Simulation summary

- O vacancy with 2 F atoms added near the interface between orthorhombic Hf0.5Zr0.5O2(100) and amorphous Al2O3, 0.0 Å into the amorphous Al2O3 from interface 1: HSE06 (remark: one site in one model; includes a wider rearrangement of the stack; involves a charge at which the stack's own anions bond to each other; this method missed its lab check) ε(+2/0) above the valence band of orthorhombic-phase Hf0.5Zr0.5O2 1.52 eV
- (V_O + H) near the interface of amorphous SiO2 with overlying orthorhombic Hf0.5Zr0.5O2(100), 1.8 Å into the orthorhombic Hf0.5Zr0.5O2 from interface 1: r2SCAN (remark: one site in one model; a metastable level in HSE06; the passivant doesn't stay bonded at the defect; includes a wider rearrangement of the stack; its depth differs with its charge; the same calculation in HSE06 missed its lab check) ε(+2/+1) above the valence band of orthorhombic-phase Hf0.5Zr0.5O2 1.71 eV